| crystal | symmetry | system | theory | cell volume per atom [Å³ per atom] |
|---|---|---|---|---|
| ZrSi2O6 | C222 | at 3 GPa | rigid-ion Morse (force field) | 17 |